DFT results

Cu4CdZnSn2S8 (P-42m), Cu migration by the interstitial mechanism, charge: 1, path: the easiest | r²SCAN on a learned potential's paths | migration barrier Em 0.16 eV
zinc blende ZnTe, migration of the Cl interstitial, charge state +1 | RPA+ on HSE06's orbitals (remark: The final single points moved r2SCAN's barrier by -0.15 eV, so it depends on the k-points, or on which electronic state a run finds; this method missed its lab check) | Em (3D) 0.53 eV
β-Ga2O3 (C2/m, No. 12), V_Ga-mediated Be_Ga diffusion, charge state -4 | HSE06 hybrid DFT (remark: The guest and the vacancy have formal charges of one sign, so they may repel, and be kept together only by the definition) | migration barrier along [0 0 1] 1.72 eV | max. ETS over solute jumps 1.66 eV
zinc blende GaP (F-43m, No. 216), migration of the W interstitial, charge state 0 | r2SCAN meta-GGA (remark: If the spin changes on the way, to 2 unpaired electrons, the barrier in r2SCAN in the smaller cell could be as low as 2.00 eV; If the spin changes on the way, to 4 unpaired electrons, the barrier in r2SCAN could be as low as 1.76 eV; If the spin changes on the way, to 4 unpaired electrons, the barrier in HSE06 could be as low as 1.84 eV) | Em (3D) 2.24 eV